Computed values

| compound | symmetry | functional | permittivity at 633 nm (ε1) | permittivity at 633 nm (ε2) |
|---|---|---|---|---|
| Ni₉RuAl₂ | #123 | r²SCAN | -14 | 29 |
| Y₃Pt₂AgIn₃ | #189 | r²SCAN | 1.0 | 22 |
| Mg₄TiNb₃N₈ | #166 | r²SCAN | 5.1 | 0.69 |
| PaTcIn | #12 | r²SCAN | 5.4 | 25 |
| LaBi5 | Cmmm | r2SCAN+rVV10 | -16 | 26 |
| Mg₆Cu₇ | #166 | r²SCAN | -21 | 14 |
| YAu5Al2 | Immm | r²SCAN | -15 | 15 |
| ZrFe₄B | #191 | r²SCAN | -1.1 | 26 |